DFT results

We ran DFT (LDA) on CuSn intermetallic (P2_1/m, monoclinic) and found that its theoretical energy band gap is 0.00 eV. When Al5N2P3 (Imm2, orthorhombic) (at the lattice parameters of Al5N2As3) is calculated with hybrid DFT (HSE06), the theoretical energy band gap is 0.74 eV. We ran BEEF-vdW on K2GeBr4 (C2/m, monoclinic) (biaxially strained by -1% in the (001) plane) and found that its theoretical energy band gap is 2.52 eV. We ran RS-DDH on HfSSe (Pmn2_1, orthorhombic) and found that its theoretical energy band gap is 1.51 eV.